First-principles data

Compound & System & Method & Remark & Infrared intensity I⊥ (per cell, field perpendicular to the surface plane) [km/mol] \\
\hline
adsorbate-free Mo(110) & band of the up-and-down vibration of H bonded to three Mo (mixed with the in-plane vibration of H bonded to three Mo; one mode per cell) at the reacting site before the step C5H5* + H* → CpH (earlier: CpH dissociates at a bond to H), 1.1 nm² cell & DFT (PBEsol) & not checked against measurements & 0.8 \\
α-cristobalite SiO2(101) slab bearing 4.9 single silanols (≡Si-OH) per square nanometer of surface & band of the antisymmetric deformation of CH3 bonded to Si (6 modes per cell) at the reacting site before the step O-SiMe3* + BCl3 → O-BCl2* + SiMe3Cl (earlier: SiMe3(NMe2) binds at O-H and loses NMe2 as HNMe2), 1.6 nm² cell & r2SCAN+rVV10 & not checked against measurements & 9.9 \\
clean Si(001)-2×1, with its top two layers of Ge & band of the As-H stretch of AsH2 bonded to Ge (2 modes per cell) at the reacting site after the step AsH3(g) → AsH2* + H* (at the two atoms of one dimer (bare Ge and bare Ge)), 2.4 nm² cell & r2SCAN+rVV10 & not checked against measurements; the product may have lower forms & 4.0 \\
(0001)-oriented β-Si3N4 with 6.0 NH2 and 6.0 NH surface species per nm² & band of the rock of NH2 bonded to Mo (one mode per cell) at the reacting site after the step N-MoF5* + NH3 → N-MoF4(NH2)* + HF (earlier: MoF6 binds at N-H and loses F as HF; one surface proton had also moved), 1.5 nm² cell & r2SCAN+rVV10 & not checked against measurements; the product may have lower forms & 9.9 \\
hydroxylated monoclinic HfO2(-111) with terminal and bridging OH densities of 2.3 and 2.3 nm⁻² respectively & band of the O-H stretch of hydrogen-bonded OH bonded to two Hf (one mode per cell) at the reacting site before the step O-H* + InMe3 → O-InMe2* + CH4, 1.3 nm² cell & DFT (PBEsol) & not checked against measurements & 47 \\
Ir(111) with 0.25 ML of O in fcc hollows, (2×2) & band of the skeletal bend at C bonded to three C and Ru (mixed with the skeletal bend at CH2 bonded to two C; the highest in wavenumber of 4 such; one mode per cell) at the reacting site after the step Ru(EtCp)2 → C14H17Ru* + H* (Ru(EtCp)2 dissociates at a C-H bond of an ethyl's CH3), 1.0 nm² cell & rev-vdW-DF2 & not checked against measurements; the product may have lower forms & 0.0 \\
bare Ru(0001) & band of the antisymmetric deformation of CH3 bonded to Ru and Si (mixed with the antisymmetric deformation of CH3 bonded to Si; the higher in wavenumber of 2 such; 2 modes per cell) at the reacting site before the step Cl* + SiMe3* → SiMe3Cl (earlier: SiMe3Cl dissociates at its bond to Cl), 1.0 nm² cell & rev-vdW-DF2 & not checked against measurements & 0.1 \\
hydroxyl-covered (0001) face of alpha-Al2O3 with 15.3 bridged OH groups/nm² & band of the bend of CH bonded to two C and Ru (mixed with the wag of CH2 bonded to two C; the 3rd highest in wavenumber of 7 such; one mode per cell) at the reacting site after the step Ru(chd)(CO)3 → Ru(chd)(CO)2* + CO (chd = 1,3-cyclohexadiene), 1.4 nm² cell & r2SCAN+rVV10 & not checked against measurements; the product may have lower forms & 0.4 \\
amorphous InGaZnO4 with a surface OH density of 6.9 nm⁻² & band of the symmetric Si-Cl stretch of Cl bonded to Si (mixed with the skeletal bend at Si bonded to two Cl, O and Si; Si-Si stretch of Si bonded to three Cl and Si; the 3rd highest in wavenumber of 3 such; one mode per cell) at the reacting site after the step O-H* + Si2Cl6 → O-Si(SiCl3)Cl2* + HCl (SiCl3 = trichlorosilyl), 1.2 nm² cell & DFT (PBEsol) & not checked against measurements; one small patch, and a learned potential made the glass; the product may have lower forms & 3.9 \\
adsorbate-free Rh(111) & band of the symmetric In-C stretch of CH3 bonded to In (one mode per cell) at the reacting site after the step InMe3 → InMe2* + Me*, 1.0 nm² cell & DFT (PBEsol) & not checked against measurements; the product may have lower forms & 2.7 \\
hydroxylated (0001) surface of hexagonal La2O3 with 10.0 OH groups per square nanometer & band of the O-H stretch of weakly hydrogen-bonded OH bonded to three La (the lower in wavenumber of 2 such; one mode per cell), 1.2 nm² cell & r2SCAN+rVV10 & not checked against measurements; one of several forms of this termination & 6.2 \\
clean (-111) facet of m-ZrO2 & band of the Mo-O stretch of O bonded to Mo and two Zr (one mode per cell) at the reacting site after the step MoO2Cl2 → MoO2Cl* + Cl*, 1.3 nm² cell & r2SCAN+rVV10 & not checked against measurements; the product may have lower forms & 43 \\
adsorbate-free Cu(111) & band of the skeletal bend at NH bonded to C and two Cu (mixed with the bend of NH bonded to C and two Cu; one mode per cell) at the reacting site after the step aniline → NHPh* + H* (aniline dissociates at a bond to H), 0.9 nm² cell & r2SCAN+rVV10 & not checked against measurements; the product may have lower forms & 1.7 \\
Ge(100)-(2×1) surface made up of H–Ge–Ge–SH dimers with all SH groups on one side of the row & band of the skeletal bend at Mo bonded to Cl, two O and S (one mode per cell) at the reacting site after the step S-H* + MoO2Cl2 → S-MoO2Cl* + HCl, 1.3 nm² cell & rev-vdW-DF2 & not checked against measurements; the product may have lower forms & 0.3 \\
cubic (zinc-blende) ZnS(110) with H2S adsorbed two-thirds molecularly and one-third dissociatively as SH and H, at one molecule per surface Zn site & band of the antisymmetric Si-C stretch of CH3 bonded to Si (mixed with the rock of CH3 bonded to Si; one mode per cell) at the reacting site after the step S-H* + SiMe3(NMe2) → S-SiMe3* + HNMe2, 1.2 nm² cell & DFT (PBEsol) & not checked against measurements; the product may have lower forms & 0.2 \\